Calculated properties

crystal	symmetry	theory	remark	formation energy per atom [eV per atom]	experiment
AgFeTi₃O₈	Cm, #8	PBE+U	-	-2.77	-
Hf₂ZnAl	Pmmm, #47	LDA	-	-0.29	-
NiCoAl₄	P3m1, #156	PET-OMat-S (machine-learned potential)	-	-0.24	-
Sn₂H₂Cl₄	P2₁/c, #14	r²SCAN+rVV10	-	-0.68	-
Pb₂Cd₄SSe₅	P3m1, #156	r²SCAN+rVV10	-	-0.61	-
Ti₂PdRh₅	I4/mmm, #139	PET-OMAD-S (machine-learned potential)	-	-0.64	-
MnGeO2	Cmc21	rev-vdW-DF2	-	-1.28	-
Au₃Sb₂	Ibam, #72	PBEsol	-	-0.01	-
Zr5SnN8	F-43m	rev-vdW-DF2	-	-1.41	-
Rb₂SCl₄Br₂	I4/mmm, #139	PBEsol	-	-1.06	-
CsFe₂Bi₂	I4/mmm, #139	PBEsol	-	0.10	-
CoCu3In2	Cm	LDA	doubtful: it includes the strain energy of another functional's geometry	0.15	-
As2TeSeBr2	P1	LDA	doubtful: it includes the strain energy of another functional's geometry	-0.27	-
monoclinic CaC₂-III	-	r2SCAN	doubtful: it includes the strain energy of another functional's geometry	-0.21	CaC2 (C11, I4/mmm): formation enthalpy = -59.8 kJ/mol (298 K)
Cs₂LiTiCl₆	P3̄m1, #164	SevenNet-0 (machine-learned potential)	-	-1.94	-
LaNi2Ge2	I4/mmm	rVV10	-	-0.63	-
RuNiAu5Al	Pmm2	SevenNet-l3i5 (machine-learned potential)	-	0.03	-
NaIn₂Br₃	Immm, #71	PBEsol	-	-1.00	-
Nb₃SnS₆	P6₃22, #182	HSE06	doubtful: it includes the strain energy of another functional's geometry	-1.16	-
Li₂WF₆	P312, #149	LDA	doubtful: it includes the strain energy of another functional's geometry	-2.73	-
NaIn₃	Pm3̄m, #221	r2SCAN	-	-0.16	-
Mg₄Ag₂Au₄InPb	P2/m, #10	PET-OMat-S (machine-learned potential)	-	-0.35	-
FrK₂Ag₃Sb₂	R3̄m, #166	HSE06	-	-0.41	-
GaAl2BSb4	Imm2	PBEsol	-	0.38	-
ordered Sn₀.₈₇₅Si₀.₁₂₅	P4̄m2, #115	SevenNet-0 (machine-learned potential)	-	0.07	-
Sc6Co2Ru3	Immm	PBEsol	-	-0.39	-
Rb₂CaHgF₆	Fm3̄m, #225	rMS-RPBEl	-	-2.55	-
SiS2	C2/m	LDA	-	-0.63	SiS2 (Ibam): formation enthalpy = -250.6 kJ/mol (298 K)
Sc₃NbCo₄	P4/mmm, #123	BEEF-vdW	doubtful: it includes the strain energy of another functional's geometry	-0.30	-
Ni₂Co₃RuSi₄	Fmm2, #42	OFR2	doubtful: it includes the strain energy of another functional's geometry	-0.40	-
Mn₂Fe₃Sn₃	Pmmm, #47	PBEsol	-	0.18	-
Ba₂RuFeS₆	Fm3̄m, #225	WC	doubtful: it includes the strain energy of another functional's geometry	-0.91	-